Simulation summary

With a collision-limit estimate on CCSD(T)//PBE0-D3(BJ), we obtain for the gas-phase reaction Sn(MeCp)2 → Sn(MeCp) + MeCp (remark: not checked against measurements) an upper-bound log10 k(p→∞) at 200 °C, with k in s⁻¹ of -9.1, an upper-bound log10 k(p→∞) at 300 °C, with k in s⁻¹ of -3.9 and an upper-bound log10 k(p→∞) at 400 °C, with k in s⁻¹ of -0.3.

With r2SCAN meta-GGA, we obtain for an O atom (bonded to 2 In and 1 Zn; 2.91 Å from the defect) at interstitial H (charge -1; as a hydroxyl; nearest metals Zn at 2.3 Å, Zn at 2.4 Å, In at 2.7 Å, In at 2.7 Å and In at 3.1 Å) in amorphous In-Ga-Zn oxide (In:Ga:Zn = 5:1:6) (remark: such values missed their lab check; a learned potential made the glass; metals trap two of the electrons, and in HSE06 such forms are almost never as stable as charge +1; includes a lasting rearrangement of the glass) a nuclear quadrupole coupling constant C_Q of ¹⁷O of -5.10 MHz and an electric-field-gradient (EFG) asymmetry η of 0.81.

With r2SCAN on r2SCAN+rVV10 geometries, we obtain for a free-standing (010) nanosheet of β-Ga2O3 (C2/m) containing 10 layers of cations (indexed on a 12.2 × 3.0 × 5.8 Å cell, with 3 × (O replaced by NH) on each face per 69 Å² cell) (remark: not checked against measurements) an E_surf (mean of both faces, relative to the crystal and free NH3 and H2O at 0 K) of 1.89 J/m², an energy relative to the bulk β (C2/m) phase and free NH3 and H2O at 0 K of 407.6 meV per cation and a reaction energy relative to the bare film per O replaced by NH, with NH3 consumed and H2O released (negative if favorable) of 0.520 eV.

With DD-RSH-CAM, we obtain for Pd on Ti's site in rutile TiO2 [P42/mnm] (remark: a charge may not be stable) a zero-phonon line for electron capture in charge state 0 of 2.06 eV, a reorganisation energy λ for electron capture by a centre of charge 0 of 1.15 eV, a mean phonon energy E_ph for capture of an electron by the 0 charge state of 81 meV, a HR factor S, lower limit (e⁻ capture, charge state 0) of 14.2, a classical electron capture barrier ΔE_b (initial charge 0) of 0.18 eV and a peak photon energy emitted if electron capture by the 0 charge state is radiative of 0.91 eV.

Calculations on the reaction HfI4 → HfI3* + I* on bare Cu(111) surface (0.88 nm² cell, gas at 10 Pa) with transition-state theory on rev-vdW-DF2//r2SCAN+rVV10 (remark: this method missed its lab check on sticking probabilities) yield an Arrhenius activation energy E_a with the adsorbed state as initial state, T = 250 °C of 0.16 eV, a log10 of the rate constant from the adsorbed state in s⁻¹ at 250 °C of 10.8, a lg(k_rev/s⁻¹), T = 250 °C of 10.7 and a log10 of the site-normalized forward reaction rate in s⁻¹ at 250 °C, treating the reaction as irreversible of 3.9.

With transition-state theory on r2SCAN+rVV10, we obtain for the reaction H2O(g) → OH* + H* (dissociative adsorption) at two bonded surface atoms (bare Si and bare Si) on otherwise H-covered Si(110) (1.25 nm² cell) (remark: this method missed its lab check on barriers) a log10 of the rate constant in s⁻¹ from the adsorbed state at 1000 °C of 11.3.

With RPBE//PBE0-D3(BJ), we obtain for the gas-phase reaction cyclo[CH(CH3)CH2CH2CH2CH2CH2] → cyclo[CH2CH2CH2CH2CH2CH] + CH3 an enthalpy of reaction at 298 K of 320.9 kJ mol⁻¹.

Calculations on SnS2 on ZrS2 (antiparallel heterobilayer, AbC BaC stacking) (sites lettered from the bottom, anions in capitals, strained to a common lattice) with HSE06-D3(BJ) on r2SCAN+rVV10 geometries (remark: not checked against measurements; sensitive to the layer spacing, which this method didn't relax) yield an energy referenced to the AbC AcB stacking order of 16.00 meV per unit cell.